| Formula | Space group | Case | Theory | Remark | Result |
|---|---|---|---|---|---|
| diamond cubic Si | Fd-3m | Se on Si's site next to interstitial N, charge +1, Cs symmetry, atom: the defect's N, with 3 Si as neighbours | r2SCAN | - | single-atom spring constant k$_{max}$ along the stiffest direction with all other atoms clamped 46.4 eV/Å²; intermediate principal value of the onsite force-constant tensor Φ$_{ii}$ (all other atoms clamped) 17.1 eV/Å²; smallest eigenvalue of the on-site force-constant matrix with all other atoms held fixed 3.25 eV/Å² |
| α-cristobalite SiO2(101) with 4.9 single silanols per nm² | - | etch step (*O)2ZrF2 + HF(g) + H2O(g) → (*O)ZrF3···*OH + H2O(g) (HF adding across the Zr-O back bond, with H2O as the proton's relay; once the site has reacted with 1 HF; Zr in place of the reacting Si atom; the site also has a dative bond to *OH), 1.63 nm² cell | RPBE//r2SCAN+rVV10 | not checked against measurements; the product is barely a minimum | ΔE (separated reactants → adsorbed products) -0.79 eV; desorption energy E$_{des}$ of the volatile product 0.45 eV |
| hydroxylated ($\bar{1}$11)-oriented monoclinic HfO$_2$ surface with 2.3 × 10¹⁴ terminal and 2.3 × 10¹⁴ bridging OH per cm² | - | band of the O-H stretch of hydrogen-bonded OH bonded to two Hf (the 3rd highest in wavenumber of 3 such; one mode per cell) at the reacting site after the step (O)2HfCl2* + H2O → (O)2HfCl(OH)* + HCl (earlier: HfCl4 binds at O-H and loses Cl as HCl, then the grafted group loses Cl as HCl to another O-H), 1.3 nm² cell | PBEsol | not checked against measurements; the product may have lower forms; rough, from few k-points | IR intensity per cell summed over both in-plane directions 3100 km/mol |
| pristine Rh(111) | - | O atom (bonded to 3 Rh of the surface) of reacted RuO4 (split into O3Ru (on Rh) and O (on Rh)), coverage 1.01 per nm² | r2SCAN+rVV10 | other products may be lower | shortest O–Rh bond length to the surface 1.96 Å; O-Rh bond length to surface (max) 2.01 Å; z coordinate relative to the highest non-hydrogen atom of the slab without adsorbate 1.3 Å |
| AlN(0001) with 0.75 ML NH$_2$ and 0.25 ML NH$_3$ together capping every top Al atom | - | C atom (in C5HF6O2, which has no bond to the surface; bonded to H and 2 C) of reacted hexafluoroacetylacetone (enol) (split into C5HF6O2 (with no bond to the surface) and H (on N)), coverage 1.00 per nm² | HSE06 ΔSCF on r2SCAN+rVV10 geometries | its lab check passed, but had no case like this; the slab has an unscreened polarization field; the slab's own field lowers the top's lines by roughly 0.55 eV against the substrate's; other products may be lower | C 1s XPS binding energy referred to the vacuum level of the surface before adsorption and calibrated to a single measured peak 288.11 eV |
| InGaZnO4 | P2/m | Co on Ga's site, with its cations ordered, net spin 4 μB at charge 0 and 3 μB at charge -1 | DD-r2SCAN + one-dimensional multiphonon theory with HSE06 coupling | other routes probably dominate; such values missed their lab check badly, and real capture can be far faster | electron trapping cross-section at 300 K, direct multiphonon mechanism, trap charge 0 before capture 1.1e-18 cm²; direct non-radiative multiphonon capture cross-section for holes at 300 K, defect initially in charge state -1 6.8e-20 cm² |
| bare monoclinic ZrO2(-111) | - | surface Zr atom (bonded to 7 O, and to Cl of the adsorbate; 1.4 Å below the adsorbate-free surface's top heavy atom) beside the adsorbed product of the step HfCl3* → HfCl2* + Cl* (earlier: HfCl4 dissociates at its bond to Cl), coverage 0.75 per nm² | PBEsol ΔSCF on r2SCAN+rVV10 geometries | its lab check passed, but had no case like this; its calibration, in a metal, may not carry over; the product may have lower forms; less sure for a transition metal in a compound | Zr 3d5/2 XPS binding energy referred to the vacuum level of the surface before adsorption and calibrated to a single measured peak 186.41 eV |
| wurtzite GaN co-doped with Ca (16.7% of cation sites) and Si (16.7% of cation sites) | - | (0001) film at +2% biaxial strain, one quasi-random Ga32Ca8Si8N48 cell | r2SCAN | not checked against measurements | lattice constant a 3.306 Å; cell length c 5.146 Å |
| cyclo-CCCHCHCHCH adsorbed on Mo(110) | - | - | rev-vdW-DF2 | this method missed its lab check | formation energy relative to CH$_4$(g) and H$_2$(g) 5.04 eV |
| gas-phase ligand exchange TiCpCl3 + AlH3 → TiHCpCl2 + AlH2Cl | - | - | ωB97X-D3(BJ) | - | S(products) − S(reactants) at 298 K and 1 bar 5.3 J/(mol K); vibrational zero-point term in Δ$_r$H 3.9 kJ/mol |
| amorphous MoO3 with 4.1 OH per nm² (a model of molybdenum's native oxide) | - | reaction O-H* + Si(nPr)(OMe)3 → O-Si(nPr)(OMe)2* + MeOH (Si(nPr)(OMe)3 = trimethoxy(propyl)silane), 1.46 nm² cell | r2SCAN+rVV10 | one patch of a glass that a learned potential made | length of the Si-O bond created by the reaction, measured in the product 1.69 Å |
| NiSi | Pnma | In migration by the vacancy mechanism, on Si's site, paired with a vacancy of Si, axes b < a < c | RPBE on r2SCAN geometries | not checked against measurements; an upper bound; activation energies built on it missed their lab check | migration barrier E$_m$ (∥ [010]) 1.39 eV; E$_m$ (3D), upper bound 1.61 eV; maximum saddle-point energy of the dopant-moving jumps, with the lowest dopant–vacancy pair as zero 0.36 eV |
| GaSb | F-43m | intrinsic stacking fault on (111), with 10×10²⁰ free holes per cm³ | LDA on r2SCAN geometries | not checked against measurements | planar fault energy 44.9 mJ/m² |
| hydrogenated amorphous silicon carbonitride (SiCN:H) with 39% H (modelled as Si36N22C28H54) | - | reaction Si-CH3 + H2O → Si-OH + CH4 of one molecule with one Si-CH3 bond, mean over 3 typical bonds | r2SCAN+rVV10 | this method missed its lab check on reaction energies; the glass is a bond-switching model | overall reaction energy from the separated molecule and glass to the reacted glass and gaseous by-product (negative if exothermic) -1.22 eV |
| pair of neutral Tl and Pb atoms in vacuum | - | lowest electronic state found, relative to the separate atoms | scalar-relativistic Hartree-Fock | not checked against measurements | interaction energy ΔE$_{int}$ at 0.45 Å 8537.2 eV; interaction energy ΔE$_{int}$ at 0.5 Å 5985.1 eV; interaction energy ΔE$_{int}$ at 0.6 Å 3209.8 eV; interaction energy ΔE$_{int}$ at 0.7 Å 1850.4 eV; interaction energy ΔE$_{int}$ at 0.8 Å 1107.6 eV; interaction energy ΔE$_{int}$ at 0.9 Å 685.4 eV |
| cubic Cu | Fm$\bar{3}$m | vacancy-mediated jump of one Pd solute atom into an adjacent vacant Cu site, 2.53 Å jump with fractional vector 0, 0.5, 0.5 | RPBE | not checked against measurements | migration barrier 0.81 eV |
| gaseous SnH(AsH3) | - | name: (arsine)hydridotin | ωB97M-V//ωB97X-D3(BJ) | not checked against measurements | IE_ad 6.39 eV |
| gaseous AlCl3(SMe2) | - | name: trichloro(dimethyl sulfide)aluminium | ωB97M-V without VV10//ωB97X-D3(BJ) | - | permanent dipole moment (PDM) 6.16 D |
| single Cu atom on freestanding 1T-ZrS$_2$ monolayer with one S vacancy in the top S layer | - | - | r2SCAN+rVV10 | not checked against measurements | out-of-plane diffusion barrier across the sheet from the top side, from the landing site 1.37 eV; bottom-to-top penetration barrier (E$_b$) from the as-landed adsorbed state 1.20 eV |
| tetragonal Al$_3$Ru$_2$ | I4/mmm | N interstitial | PBEsol + defect scattering theory | not checked against measurements | direction-averaged residual resistivity per atomic percent in the dilute limit 39.5 μΩ cm per at.% |
| the gas-phase dissociative electron attachment e⁻ + GeMe2Et → GeMe2⁻ + C2H5 | - | - | PBE0-D3(BJ)//ωB97X-D3(BJ) | not checked against measurements | thermodynamic threshold (T = 0 K) 1.36 eV |
| one Nb atom on free-standing monolayer h-BN with a four-atom hole (one N and its three neighbours) whose 6 rim atoms each carry one H | - | - | r2SCAN+rVV10 | this method missed its lab check | transition-state energy for penetration relative to the free atom -0.04 eV; transition-state energy of through-layer migration, bulk niobium as reference 6.73 eV; energy difference between the penetration transition state and an adatom on the pristine sheet, positive if the transition state is higher 0.89 eV |
| zinc-blende Ge$_{0.5}$Si$_{0.5}$ | - | Gd replacing Ge | HSE06 | not converged with the cell's size; a charge may not be stable; not checked against measurements | full width at half maximum of the emission band at 300 K for electron capture at charge 0 0.28 eV |
| gas-phase dissociation Se(iPr)⁺ → Se⁺ + iPr | - | - | ωB97M-V//ωB97X-D3(BJ) | not checked against measurements | energy of dissociation at 0 K 3.71 eV |
| a-In–Ga–Zn–O with cation ratio In:Ga:Zn = 3:2:1 | - | O atom (bonded to 1 In and 2 Ga; 3.56 Å from the defect) at an O vacancy holding one H (charge -1; as H on metal; the missing O was bonded to 2 In and 1 Zn; nearest metals In at 2.0 Å, Zn at 2.3 Å, In at 2.5 Å, Ga at 2.8 Å and Ga at 3.4 Å) | r2SCAN | not checked against measurements; a learned potential made the glass; it may ionize in a larger cell; metals trap two of the electrons, and in HSE06 such forms are almost never as stable as charge +1; without the cell's charged background, about 0.2 eV higher per unit of positive charge; with the core hole its sign may differ | initial-state O 1s core-level binding energy shift relative to the O average in the defect-free film -0.43 eV; change in the atom's initial-state O 1s binding energy on introducing the defect 0.05 eV |
| the reaction CH3CH2CH2CH3* → CH3CH2CH2CH2* + H* on N/Ti-terminated TiN(100) | - | - | harmonic transition-state theory on RPBE//rev-vdW-DF2 | - | 300 °C reverse rate constant per site at unit coverages, log10(k/s⁻¹) 8.4; log10 of the fraction of gas-phase collisions with the surface that lead to reaction at 300 °C -21.1 |
| gas-phase dissociation GeMe3(dmae) → GeMe2(dmae) + CH3 | - | dmae: 2-dimethylaminoethoxo | ωB97M-V//ωB97X-D3(BJ) | not checked against measurements | energy required to break the bond at T = 0 K 3.34 eV |
| regular Hf-O bond near the interface of amorphous HfO2 on monolayer WS2 | - | 2.2 Å into the amorphous HfO2 from interface 1, total charge 0, reaction: Hf-O + H2 → Hf-H + H-O | RPBE | one path at one site in one model; not checked against measurements | formation energy of the initial state from the neutral site and gas-phase H$_2$ 0.95 eV; transition-state energy, E$_{TS}$, with the bare neutral site and H$_2$ in the gas phase as the energy zero 1.47 eV; FS energy referenced to the separated reactants, neutral site and gas-phase H$_2$ 1.38 eV |
| amorphous Si$_3$N$_4$ surface with 4.3 NH$_2$ nm⁻² and 4.3 NH nm⁻² | - | reaction PH2(tBu) → C4H10P* + H* (by P-H scission, with the H going to the surface's N, opening one of the surface's Si-N bonds; PH2(tBu) = (tert-butyl)phosphine), 1.16 nm² cell | HSE06-D3(BJ)//r2SCAN+rVV10 | not checked against measurements; its edge-sharing tetrahedra may be unusually reactive; one patch of a glass that a learned potential made; the slab has a lower form | E(adsorbed products) − E(separated reactants) 0.14 eV |
| a single W adatom on one layer of pseudomorphic Au on W(110) | - | - | r2SCAN+rVV10 | a lower site may have been missed; the adatom is metastable, as it's lower once it enters or rearranges the surface; functionals disagree on its spin; the added element's arrangement is assumed | nearest-neighbour distance to Au at the preferred adsorption site 2.62 Å; adatom z coordinate at its ground-state site, with the clean surface's topmost atom at z = 0 1.89 Å; net atomic charge from Bader analysis at the most stable site 0.66 e; adatom local spin magnetic moment, magnitude, by Hirshfeld analysis at the energetically most favorable site 3.23 Bohr magnetons |
| SiGe (F-43m) with P on 3.7% of the Ge sites (8.7×10²⁰ cm⁻³) | - | ordered alloy, periodic array of neutral dopants, at the undoped r2SCAN lattice, no spin-orbit coupling | r2SCAN | not checked against measurements | doped-to-undoped band velocity ratio at the Fermi surface, corrected for supercell band folding 0.98; spectral weight of the band crossing E$_F$ after unfolding 94 %; P character of the band at the Fermi surface 5.6 %; projected weight of the undoped band on the atom to be replaced, at the Fermi surface 2.0 % |
| tetragonal Ni$_2$YB$_2$C | I4/mmm | r2SCAN structure | r2SCAN with spin–orbit coupling | - | ballistic conductance per unit area across the (001) plane 0.646 ×10¹⁵ S/m²; ballistic conductance per unit area across the (100) plane 0.751 ×10¹⁵ S/m²; ballistic conductance per unit area across the (110) plane 0.800 ×10¹⁵ S/m²; ballistic conductance per unit area across the (101) plane 0.752 ×10¹⁵ S/m²; ballistic conductance per unit area across the (111) plane 0.790 ×10¹⁵ S/m² |